{"compound": "CaTiPb2O6", "space_group": "F-43m", "method": "HSEsol+SOC", "calculated Eg [eV]": 3.5}
{"compound": "MnCoZn2", "space_group": "I4/mmm", "system": "at 3 GPa", "method": "HISS", "electronic DOS in a window of about ±0.2 eV centered on the Fermi energy [states/eV per atom]": 0.251, "spin polarisation near the Fermi level [%]": -7.52, "largest local spin magnetic moment μ_spin [μ_B]": 4.192}
{"compound": "rhombohedral Br₆CuLi₃", "space_group": "R3", "method": "DFT (PBEsol)", "net magnetic moment μ [μB per atom]": 0.2}
{"compound": "Mo4AlGeC2", "space_group": "P-6m2", "system": "on the lattice of Nb4AlGeC2", "method": "hybrid DFT (HSE06)", "bulk modulus B [GPa]": 146}
{"compound": "tetragonal Mg₂NiPt₉", "space_group": "P4/mmm", "method": "PET-OMat-S (machine-learned potential)", "volume per atom [Å^3/atom]": 15}
{"compound": "Na2BaSrB2O6", "space_group": "Cm", "system": "+1% biaxial strain in the (100) plane", "method": "DFT (r2SCAN)", "remark": "doubtful", "hole eff. mass (directional harmonic avg.) [m0]": 2.367}
{"compound": "orthorhombic CuRhZr₄", "space_group": "Cmmm", "method": "DFT (r2SCAN)", "volume per atom [Å^3/atom]": 19}
{"compound": "tetragonal Fr₂H₄Pt", "space_group": "I4/mmm", "method": "DFT (PBEsol)", "conduction-band effective mass [m0]": 0.51}
{"compound": "Ta3In2S6", "space_group": "R32", "method": "DFT (PBEsol)", "electronic DOS in a window of about ±0.4 eV centered on the Fermi energy [states/eV per atom]": 0.262}
{"compound": "trigonal Al₅InN₆", "space_group": "P3m1", "system": "(0001)-plane biaxial strain: -2%", "method": "PET-MAD-S 1.6 (machine-learned potential)", "volume per atom [Å^3/atom]": 11}
{"compound": "tetragonal CCr₂PtW", "space_group": "P4/mmm", "system": "at the lattice parameters of WCr₂PtN", "method": "hybrid DFT (HSE06)", "electronic DOS in a window of about ±0.4 eV centered on the Fermi energy [states/eV per atom]": 0.382, "largest local spin magnetic moment μ_spin [μ_B]": 2.315}
{"compound": "triclinic Cd₃Se₂Te₂Zn", "space_group": "P1", "method": "hybrid DFT (HSE06)", "calculated Eg [eV]": 1.7}